Computed values

- a free-standing (001) film of 6 cation layers cut from polar orthorhombic (Pca21) HfO2, polar axis c, 1×2 cell, with 3 × (OH⁻ added on the positive face and H⁺ added on the negative face) per 52 Å² cell: HSE06 on r2SCAN+rVV10 geometries (remark: not checked against measurements; sensitive to the arrangement of H; the k-mesh can miss a band edge) electron affinity of the P+ face measured from the bulk EC 2.05 eV, χ (bulk CBM, P⁻ surface) 1.26 eV
- a free-standing (101) film of 7 cation layers cut from non-polar orthorhombic (Pbcn) Hf0.5Zr0.5O2, indexed on a 4.9 × 5.7 × 5.2 Å cell, Hf and Zr in alternate planes, bare: HSE06 on r2SCAN+rVV10 geometries (remark: not checked against measurements; the k-mesh can miss a band edge) EA (bulk band edge, mean of both faces) 1.57 eV
- vacuum-separated ZrO2 (110) slab containing 8 cation layers and constructed from the monoclinic structure (space group P21/c), at -3% biaxial strain, bare: HSE06 on r2SCAN+rVV10 geometries (remark: not checked against measurements; the k-mesh can miss a band edge) EA (bulk band edge, mean of both faces) 1.30 eV